compound & space group & system & theory & separation between the antimony atom and each of its 4 nearest phosphorus atoms [angstrom] & Sb–P stretching force constant for the 4 nearest P neighbors [eV/Å²] \\
\hline
zinc-blende BP & F-43m & Sb on B's site, charge +2 & DFT (r2SCAN) & 2.34 & 15.3 \\